First-principles data

hexagonal C2InPTa4 (space group P-6m2) was studied in LAK, where its N(E) within ~0.2 eV of E_F equals 0.373 states/eV per atom.
tetragonal C3TaV2 (space group P4/nmm) was studied in GGA-PBEsol, where its average volume per atom equals 9.6 Å³/atom.
Within M05, 1T-hafnium disulfide (space group P-3m1) (+3.6% [1-100] uniaxial strain) is found to have a calculated lowest direct bandgap of 3.520 eV.
Within r²SCAN, trigonal CGeSi2 (space group P3m1) (+0.8% biaxial strain parallel to (0001)) is found to have a N(E) within ~0.2 eV of E_F of 0.172 states/eV per atom, an average Fermi velocity of 4.437 10⁵ m/s, an intraband plasma frequency ω_p (isotropic average) of 2.500 eV, an intraband plasma frequency ω_p (E ∥ ab) of 2.794 eV, a (ρλ)_avg over directions of 36.60 10⁻¹⁶ Ω m² and a ρλ figure of merit for basal-plane transport of 29.96 10⁻¹⁶ Ω m².
Within PBEsol+DMFT, TiAg3 (space group P63/mmc) is found to have a long-time d-shell moment in the paramagnet (maximum over sites) of 0.878 μB, a maximum short-time (τ = 0) d-shell moment of 1.859 μB and a mass enhancement m*/m of 1.674.
Hg4STe3 (space group R3m) was studied in PET-OMat-S (machine-learned potential), where its Hill-averaged shear modulus G_H equals 13.61 GPa, its isotropic Young's modulus in the Voigt–Reuss–Hill (VRH) scheme equals 36.19 GPa, its C11 equals 57.27 GPa, its C12 equals 24.43 GPa, its C13 equals 23.63 GPa and its C33 equals 60.89 GPa.
tetragonal Nb5Sn2W (space group P-4m2) was studied in r²SCAN, where its D_calc equals 10.08 g/cc, its avg. NN distance r_NN equals 2.691 Å, its cell parameter a equals 5.247 Å, its cell parameter along the c axis equals 5.303 Å and its ⟨d⟩ from the W site to its 14 NNs equals 3.050 Å.
rhombohedral Al2B3P2Sb3 (space group R3m) was studied in HSE, where its formation energy per atom equals -0.09 eV per atom.
Within r²SCAN, tetragonal Cu4Mo (space group I4/mmm) is found to have an average volume per atom of 12.3 Å³/atom.
Within rVV10, triclinic F4MoN2 (space group P-1) (+1.6% [100] uniaxial strain) is found to have a lowest optical phonon frequency at Γ (imaginary shown as negative) of 28.47 cm⁻¹.
monoclinic GaSe (gallium selenide) (space group C2/m) was studied in rVV10 (remark: without LO-TO splitting), where its top zone-centre optical mode equals 288 cm⁻¹. Experiment gives GaSe (ε, P-6m2) a highest zone-centre phonon of 307.8 cm⁻¹ (single crystal, 298 K, A1', highest Raman-active mode, Raman scattering).
Within HSE03, Hf4N (space group Pm-3m) (-2.25% uniaxial strain along [001], other dimensions held) (remark: without LO-TO splitting) is found to have a top zone-centre optical mode of 534 cm⁻¹.